Q: What does EAM (force field) give for Co4Cu (space group R-3m, rhombohedral)?
A: The elastic stiffness constant C44 is 51.61 GPa, the isotropic Poisson ratio (VRH) is 0.332, the vL (polycrystal) is 5.240 km s⁻¹, the aggregate shear-wave velocity VS is 2.628 km s⁻¹ and the θD^el is 391.3 K.